Crystal & Symmetry & Case & Functional & Remark & Result & measured \\
\hline
HfRhP & P31m & neutral Rh-on-P antisite (next to 3 Hf and 6 Rh), 27-atom cell & PBEsol & - & density of states within about 0.4 eV of the Fermi level 0.563 states/eV per atom & - \\
Zr₂Ta₂WC₅ & Cm & Al_Zr defect (site 2 of 2), 1 in 6 & HSE06 & - & density of states within about 0.4 eV of the Fermi level 0.215 states/eV per atom & - \\
LiH₂N & - & neutral V_Li defect in a sheet, 48-atom cell & r2SCAN & doubtful & net spin moment of the cell 1 μB & - \\
TaMoS4 & P-6m2 & - & r2SCAN+D3(BJ) & - & lattice constant a 3.248 Å; lattice constant c 12.26 Å & - \\
PdAuAl₄(101) slab & P4/mmm & 6.9 Å film & PBEsol & - & surface energy 1.27 J/m2 & - \\
Sc₄NS & C2/m & Cl_N defect, 1 in 6 & HSE06 & - & substitution energy 1.92 eV & - \\
MgTiNi₄ & F4̄3m & Co_Ni defect, 1 in 16 & optB88-vdW & doubtful: it includes the strain energy of another functional's geometry & substitution energy 0.22 eV & - \\
VW₂(001) slab & I4/mmm & 9.2 Å film & r2SCAN & - & work function 4.27 eV & - \\
ordered Cd₀.₅Hg₀.₅Se₀.₂₅Te₀.₁₂₅S₀.₆₂₅ & Cm & - & SevenNet-0+D3(BJ) (machine-learned potential) & - & highest zone-centre vibration of the computed cell 267.6 cm⁻¹; energy of mixing from Cd2Hg2SeTe3 and Cd2Hg2SeS3 in the P3m1 structure 0.857 meV/atom & - \\
Sc₄GeO₈(100) slab & C2/m & 10.1 Å film & PBEsol & - & electron affinity 4.50 eV & - \\
TaPt₂(110) slab & Immm & 11.4 Å film & PBEsol & - & density of states within about 0.2 eV of the Fermi level 0.497 states/eV per atom & - \\
HfO2 & C2/m & (110) surface, 8.9 Å film & LDA & - & electron affinity 3.15 eV & HfO2 (phase not stated): electron affinity 2.7 eV \\
SrCo₂GeP & I4mm & Pb_Ge defect, 1 in 5 & r2SCAN+SOC & - & density of states within about 0.4 eV of the Fermi level 0.542 states/eV per atom & - \\
Nb₄ZnC₂P & P6̄m2 & neutral Nb_Zn defect, 32-atom cell, from the pure elements & PET-MAD-S 1.6 (machine-learned potential) & - & defect formation energy 1.12 eV & - \\
Sn3GeS4Se4 & P222 & - & r2SCAN+D3(BJ) & - & energy of formation -0.37 eV/atom & - \\
strontium iodide (SrI₂) & R3̄m & Se_I defect (site 2 of 2), 1 in 16 & DD-PBE0 & - & calculated widest gap near the Fermi level 2.990 eV; calculated gap between filled and empty levels 2.920 eV; net spin moment of the cell 1 μB; largest spin moment on one atom 0.518 μB & - \\